Computed values

r2SCAN on HSE06 geometries predicts that the Hf-vacancy pair (Hf_Al–v_O) in corundum (Al2O3) (charge -2, spin 1/2, about C1 symmetry, nucleus: O with 3 Al at 1.83 to 1.99 Å and 1 Hf at 2.11 Å, 2.11 Å from the atom with the most spin) (remark: in a test radical the isotropic part was over 25% off the all-electron value) has an isotropic hyperfine parameter a for ¹⁷O of -16.6 MHz and an anisotropic ¹⁷O hyperfine coupling constant b (A∥ = a + 2b) of -6.61 MHz.

r2SCAN on HSE06 geometries gives the Al-H pair (Al_Zr–H_i) in ordered Hf0.5Zr0.5O2 [Pc, monoclinic] (polar orthorhombic phase, Hf and Zr in alternate (001) planes, charge +1, spin 1/2, about C1 symmetry, nucleus: O with 1 Al at 1.97 Å, 2 Hf at 2.16 to 2.27 Å and 1 Zr at 2.39 Å, 2.53 Å from the atom with the most spin) (remark: a lower, rearranged state exists; in a test radical the isotropic part was over 25% off the all-electron value) an isotropic hyperfine parameter a for ¹⁷O of -4.89 MHz and an anisotropic ¹⁷O hyperfine coupling constant b (A∥ = a + 2b) of -4.59 MHz.

r2SCAN on HSE06 geometries predicts that Sc on Hf's site next to Ti on Hf's site in HfO2 [Pca21] (charge 0, spin 1/2, about C1 symmetry, nucleus: O with 1 Ti at 2.03 Å, 1 Hf at 2.30 Å and 1 Sc at 2.38 Å, with the most spin) (remark: a lower, rearranged state exists; the electron may be partly the host's own; in a test radical the isotropic part was over 25% off the all-electron value) has an isotropic hyperfine parameter a for ¹⁷O of -91.9 MHz and an anisotropic ¹⁷O hyperfine coupling constant b (A∥ = a + 2b) of -113 MHz.

HSE06 gives vanadium (V, which isn't a vacancy) on Zr's site in monoclinic ZrO2 [P21/c] (charge 0, spin 1/2, about C1 symmetry, nucleus: O with 1 V at 1.76 Å and 2 Zr at 2.27 to 2.28 Å, 1.76 Å from the atom with the most spin) an isotropic hyperfine parameter a for ¹⁷O of 8.53 MHz, an anisotropic ¹⁷O hyperfine coupling constant b (A∥ = a + 2b) of 3.46 MHz, a ¹⁷O NQCC of -1.82 MHz, a quadrupolar asymmetry parameter ηQ of 0.54, a spin density integrated over the atom's Voronoi cell of -0.046 electrons and an integrated s spin density inside the atomic PAW sphere of -0.002 electrons.

HSE06 predicts that the N-Ti pair (N_O–Ti_Hf) in tetragonal HfSiO4 [I41/amd, tetragonal] (charge 0, spin 1/2, about Cs symmetry, nucleus: O with 1 Si at 1.64 Å, 1 Ti at 2.02 Å and 1 Hf at 2.30 Å, 2.91 Å from the atom with the most spin, mean of 2 alike) has an isotropic hyperfine parameter a for ¹⁷O of -3.74 MHz, an anisotropic ¹⁷O hyperfine coupling constant b (A∥ = a + 2b) of -2.57 MHz, a ¹⁷O NQCC of -3.42 MHz, a quadrupolar asymmetry parameter ηQ of 0.68, a spin density integrated over the atom's Voronoi cell of 0.015 electrons and an integrated s spin density inside the atomic PAW sphere of 0.001 electrons.

PBEsol on HSE06 geometries predicts that the Ga-Sc pair (Ga_Mg–Sc_Mg) in B1 MgO (charge +1, spin 1/2, about C2v symmetry, nucleus: O with 4 Mg at 2.02 to 2.14 Å and 1 Sc at 2.10 Å, 2.36 Å from the atom with the most spin, mean of 2 alike) (remark: this charge is never the stable one) has an isotropic hyperfine parameter a for ¹⁷O of -108 MHz, an anisotropic ¹⁷O hyperfine coupling constant b (A∥ = a + 2b) of -11.3 MHz, a ¹⁷O NQCC of 0.53 MHz and a spin density integrated over the atom's Voronoi cell of 0.086 electrons.

PBEsol on HSE06 geometries predicts that the Hf-Li pair (Hf_Ga–Li_Ga) in beta-Ga2O3 [C2/m, monoclinic] (charge +1, spin 1, on the Ga site with 4 O at a mean 1.84 Å and the Ga site with 6 O at a mean 2.00 Å, about C1 symmetry, nucleus: O with 3 Ga at 1.86 to 2.00 Å, 4.95 Å from the atom with the most spin) has an isotropic hyperfine parameter a for ¹⁷O of -11.4 MHz, an anisotropic ¹⁷O hyperfine coupling constant b (A∥ = a + 2b) of -14.7 MHz, a ¹⁷O NQCC of 2.74 MHz and a spin density integrated over the atom's Voronoi cell of 0.181 electrons.